{"formula": "decomposition of surface-bound HCOOH to surface-bound HCOO and H on Ir(111) with 2.9 coadsorbed PF3 per nm²", "case": "1.03 nm² surface supercell", "xc": "harmonic transition-state theory on rev-vdW-DF2", "remark": "this method missed its lab check on clean surfaces' barriers", "log10(k_f/s⁻¹) at 200 °C": 10.0, "log10(k_f/s⁻¹) at 300 °C": 10.5, "log10(k_f/s⁻¹) at 400 °C": 10.8, "log10 of the backward rate constant in site⁻¹ s⁻¹ at 300 °C and unit coverages": 5.6}
{"formula": "SiO2 (amorphous, surface OH: 4.1 nm⁻²)", "case": "band of the antisymmetric Hf-O stretch of OH bonded to Hf (mixed with the motion of the slab's own bonds; one mode per cell) at the reacting site before the step O-H* + O-Hf(OH)3* → (O)2Hf(OH)2* + H2O (earlier: HfCl4 binds at O-H and loses Cl as HCl, then H2O replaces the grafted group's Cl with OH, releasing HCl (three times)), 1.5 nm² supercell", "xc": "r2SCAN+rVV10", "remark": "one small patch, and a learned potential made the glass", "mean bond distance of the stretching bonds [Å]": 1.928, "Cartesian interatomic force constant along the bond [eV/Å²]": 23.4}
{"formula": "α-GaN", "case": "defect pair of gallium-site silicon and gallium-site cadmium, charge 0, C1 symmetry, local vibrational mode: the 10th highest of 10 found about its light atoms, in a phonon gap", "xc": "r2SCAN", "remark": "the defect has a further local mode, which wasn't calculated", "fractional contribution of the defect's silicon atom to the kinetic energy of the mode": 0.40, "proportion of the vibrational mode's kinetic energy carried by an N neighbour 1.78 Å away from the Si of the defect (greater share of 2 such neighbours)": 0.12, "mode kinetic energy fraction on N at 1.73 Å from the defect's Si": 0.09, "kinetic energy distribution (KED) fraction for the more weakly contributing of 2 N atoms located 1.78 Å from the defect Si": 0.06, "mode kinetic energy fraction on N at 1.79 Å from the defect's Si": 0.05, "polar angle θ of the displacement relative to c (defect Si) [degrees]": 71}
{"formula": "decomposition of SiHCl3* to SiHCl2* + Cl* over silicon-terminated tetragonal MoSi2(112) with preadsorbed bromine (6.5 atoms/nm²)", "case": "1.24 nm² surface supercell", "xc": "harmonic transition-state theory on r2SCAN+rVV10//rev-vdW-DF2", "remark": "the same calculation in rev-vdW-DF2 missed its lab check on clean surfaces' barriers; the surface itself rearranges; the layer rearranges into a higher form than its reference, and a lower one may exist; the layer has a lower arrangement that the search missed; the barrier may be too high, as the path starts above the reactants' lowest state; counts from the reactant's rearranged layer; the top may be too high, as its layer is in a higher form than the reactant's", "log10 of the backward rate constant in site⁻¹ s⁻¹ at 300 °C and unit coverages": -7.4}